crystal, system, functional, remark, result
"Ru(0001), with a full layer of H in fcc hollows", "C atom (in C7H20NSi, which has no bond to the surface; bonded to 3 H and Si; C-Si 1.87 Å) of reacted SiMe3(NEt2) (turned into C7H20NSi (with H from the slab, with no bond to the surface)), coverage 0.99 per nm²", r²SCAN ΔSCF on r²SCAN+rVV10 geometries, "its lab check passed, but had no case like this; other products may be lower; a charge-transfer final state, so the main line may lie higher", "C 1s binding energy (referenced to the Fermi level, calibrated to one measured line) 286.28 eV"
gaseous WHCl, name: chlorohydridotungsten, ωB97X-D3(BJ), -, charge on the W atom from Hirshfeld population analysis (HPA) 0.32 e; charge on the H atom from Hirshfeld population analysis (HPA) -0.12 e; charge on the Cl atom from Hirshfeld population analysis (HPA) -0.19 e; W Hirshfeld spin population 3.83; H Hirshfeld spin population 0.03; Cl Hirshfeld spin population 0.13